compound & case & theory & remark & adsorption energy (O taken from gaseous H2O minus H2, negative if exothermic) [eV] \\
\hline
O* on Ir(100) & most favorable site, 1.7 O atoms nm⁻² & rev-vdW-DF2 & this method missed its lab check on pure metals; the real surface reconstructs, unlike this one & 0.40 \\